Crystal	Symmetry	System	Method	Remark	Result
monoclinic hafnium dioxide	P21/c	fluorine–vacancy complex (FO–VO)	HSE	-	binding energy (positive if they attract) (F_O(+1) + v_O(+2) → F_O–v_O(+3)) -0.38 eV; binding energy (positive if they attract) (F_O(+1) + v_O(+1) → F_O–v_O(+2)) -0.24 eV; binding energy (positive if they attract) (F_O(+1) + v_O(0) → F_O–v_O(+1)) 0.02 eV; binding energy (positive if they attract) (F_O(+1) + v_O(-1) → F_O–v_O(0)) 0.34 eV; binding energy (positive if they attract) (F_O(0) + v_O(-1) → F_O–v_O(-1)) 0.49 eV; binding energy (positive if they attract) (F_O(0) + v_O(-2) → F_O–v_O(-2)) 0.54 eV
quartz (silicon(IV) oxide)	P3221	magnesium–nitrogen complex (MgSi–NO)	HSE	Mg_Si–N_O can rearrange into a lower defect; the host may rearrange around Mg_Si(+1); a lower state of Mg_Si(+1) may be missing	binding energy (positive if they attract) (Fermi level at the valence band's top) 4.66 eV
monoclinic zirconium oxide	P21/c	silicon–fluorine complex (Si_{Zr}–F_{i})	r²SCAN	Si_Zr–F_i can rearrange into a lower defect; the host may rearrange around Si_Zr–F_i(+2); F_i(+1) can rearrange into a lower defect; F_i can rearrange into a lower defect	binding energy (positive if they attract) (Si_Zr(+1) + F_i(+1) → Si_Zr–F_i(+2)) 0.11 eV
sapphire (aluminium oxide)	-	silicon–titanium complex (SiAl–TiAl)	HSE	-	binding energy (positive if they attract) (Si_Al(+1) + Ti_Al(+1) → Si_Al–Ti_Al(+2)) -0.36 eV; binding energy (positive if they attract) (Si_Al(+1) + Ti_Al(0) → Si_Al–Ti_Al(+1)) 0.12 eV; binding energy (positive if they attract) (Si_Al(+1) + Ti_Al(-1) → Si_Al–Ti_Al(0)) 0.56 eV; binding energy (positive if they attract) (Si_Al(0) + Ti_Al(-1) → Si_Al–Ti_Al(-1)) 1.07 eV; binding energy (positive if they attract) (Si_Al(-1) + Ti_Al(-1) → Si_Al–Ti_Al(-2)) 0.22 eV
beta-gallia	C2/m	zinc–zirconium complex (ZnGa–ZrGa)	PBE0	-	binding energy (positive if they attract) (Zn_Ga(0) + Zr_Ga(+1) → Zn_Ga–Zr_Ga(+1)) 0.18 eV; binding energy (positive if they attract) (Zn_Ga(-1) + Zr_Ga(+1) → Zn_Ga–Zr_Ga(0)) 0.56 eV